DFT results

Calculations on hexagonal Li3P(11-20) (space group P63/mmc) (film 4.2 angstroms in thickness) with DFT-PBE yield a computed bandgap energy of 0.82 eV.

Calculations on the (11-20) surface of Mg3STe2 (space group P-3m1) (8.0 Å film) with DFT-HSE06 yield a computed bandgap energy of 1.87 eV.

When bulk PbSe (Fm-3m) is measured, the band gap is 0.27 eV (approximate). With DFT-HSE06, we obtain for B1 PbSe(001) (film 12.5 angstroms in thickness) a computed bandgap energy of 1.57 eV.

With DFT (LDA), we obtain for SrCo2As2(101) (space group I4/mmm) (film 3.7 angstroms in thickness) a computed bandgap energy of 0.00 eV.

Calculations on B2 HfRu(110) (space group Pm-3m) (film 6.8 angstroms in thickness) with vdW-DF-cx yield a computed bandgap energy of 0.00 eV.

With HSE06@PBE, we obtain for GeSiO4(100) (space group Pmn21) (film 8.4 angstroms in thickness) a computed bandgap energy of 2.98 eV.

Calculations on Ni3Al4(001) (space group C2/m) (film 4.6 angstroms in thickness) with WC yield a computed bandgap energy of 0.00 eV.

Calculations on In3Ga2P3As2 (space group Cm) with HSE06@PBE yield a computed bandgap energy of 0.90 eV.